- C54 TiSi2 (Fddd): phonons alone in r²SCAN, at 300 K mean free path of electrons at 300 K in r2SCAN, with any correction for spin-orbit coupling 12.1 nm, phonon-limited resistivity at 300 K 11.16 μΩ cm [observed: resistivity = 16.9 μΩ cm (orthorhombic)]
- Sc5Si3 (P6_3/mcm): phonons alone in r²SCAN, at 300 K mean free path of electrons at 300 K in r2SCAN, with any correction for spin-orbit coupling 3.7 nm, phonon-limited resistivity at 300 K in r2SCAN, with any correction for spin-orbit coupling 93.64 μΩ cm